We ran DFT (PBE) on NiZnSe₂ (R3̄m, no. 166) and found that its lattice parameter along the a axis is 3.632 Å, its lattice parameter c is 18.27 Å, its ρ is 6.731 g cm⁻³, its mean nearest-neighbour distance is 2.543 Å and its smallest interatomic separation is 2.491 Å.
When the NaFeAs(100) surface (P4/nmm, no. 129) (3.9 Å thick film) is calculated with PET-MAD-S 1.6 (machine-learned potential), the surface formation energy is 1.08 J m⁻².
When the AgInS₂(010) surface (Pna2₁, no. 33) (8.2 Å thick film) is calculated with DFT-LDA (remark: doubtful: it includes the strain energy of another functional's geometry), the surface formation energy is 0.47 J m⁻².
When the (11-20) surface of GaAlPSb (R3m) (6.3 Å film) is calculated with DFT-LDA, the CBM depth below vacuum is 5.06 eV.
We ran rSCAN on ordered AlAs₀.₇₅P₀.₂₅ (P4̄3m, no. 215) (remark: doubtful: it includes the strain energy of another functional's geometry) and found that its E_f is -0.67 eV atom⁻¹.
We ran DFT (PBE) on Nᵢ⁰ in Ta₂Si (I4/mcm, no. 140) (Ta-rich case, periodic cell with 24 atoms) and found that its E_form is -0.06 eV.
We ran DFT (PBE) on the PtSiS(001) surface (P2₁3, no. 198) (11.7 Å thick film) and found that its surface formation energy is 1.07 J m⁻².
When the ordered W₀.₂₅Mo₀.₇₅(0001) surface (R3̄m, no. 166) (3.7 Å thick film) is calculated with DFT (PBE), the WF is 4.08 eV.